Experiment gives Co2P (Pnma) a density of 7.4 g/cm³ (pycnometry). At the GGA-PBE level, Co2P in Pnma shows a density of 7.76 g/cm³, an energy above competing phases of 56 meV/atom, a cohesive energy of 5.03 eV/atom and a states at Fermi level of 1.07 per eV per atom.
Experimentally, MnUO4 (Imma) has a density of 7.57 g/cm³ (X-ray density). According to r²SCAN+rVV10, manganese uranate in R-3m has a density of 8.46 g/cm³, an energy above competing phases of 78 meV/atom and a cohesive energy of 6.35 eV/atom.
At the r²SCAN level, Hf2Re3Os in P63/mmc shows a density of 18.08 g/cm³, an energy above competing phases of 42 meV/atom, a cohesive energy of 7.70 eV/atom and a states at Fermi level of 0.68 per eV per atom.
At the r²SCAN+rVV10 level, ordered ZnI0.5Cl0.5 in P3m1 shows a density of 4.48 g/cm³, an energy above competing phases of 164 meV/atom and a cohesive energy of 2.16 eV/atom.
At the r²SCAN level, HgSiO2 in Fd-3m shows a density of 7.95 g/cm³, an energy above competing phases of 237 meV/atom and a cohesive energy of 4.73 eV/atom.
At the r²SCAN level, Cu2ZnTcO6 in P1 shows a density of 6.07 g/cm³, an energy above competing phases of 82 meV/atom, a cohesive energy of 4.43 eV/atom and a states at Fermi level of 0.07 per eV per atom.
At the r²SCAN+U level, MgNi2(BO3)2 in Pnn2 shows a density of 4.26 g/cm³ and an energy above competing phases of -1 meV/atom.
At the r²SCAN level, NaAgTa2O6 in R-3 shows a density of 7.40 g/cm³, an energy above competing phases of 27 meV/atom and a cohesive energy of 6.23 eV/atom.
In the lab, K2O2 (Cmce) shows a density of 2.4 g/cm³. At the GGA-PBE level, K2O2 in I41/acd shows a density of 2.29 g/cm³, an energy above competing phases of 7 meV/atom and a cohesive energy of 3.04 eV/atom.
At the r²SCAN level, LuZn4 in I4/mmm shows a density of 8.50 g/cm³, a cohesive energy of 2.33 eV/atom and a states at Fermi level of 0.44 per eV per atom.
According to r²SCAN, CsLaZn3Te5 in R3m has a density of 5.36 g/cm³ and a cohesive energy of 3.03 eV/atom.
According to r²SCAN, Lu2NiGe3 in P6/mmm has a density of 9.34 g/cm³, an energy above competing phases of 38 meV/atom, a cohesive energy of 4.85 eV/atom and a states at Fermi level of 0.31 per eV per atom.
At the r²SCAN level, Zr6PbBi in C2 shows a density of 8.28 g/cm³, an energy above competing phases of 15 meV/atom, a cohesive energy of 5.18 eV/atom and a states at Fermi level of 0.72 per eV per atom.
At the r²SCAN level, Mg2MnGa3 in Cmcm shows a density of 5.11 g/cm³, an energy above competing phases of -10 meV/atom, a cohesive energy of 2.73 eV/atom and a states at Fermi level of 0.32 per eV per atom.
According to r²SCAN+U, Y4CuFe3O12 in P-1 has a density of 5.80 g/cm³ and an energy above competing phases of 5 meV/atom.
According to r²SCAN+U, K2Co2O5 in R-3m has a density of 3.19 g/cm³.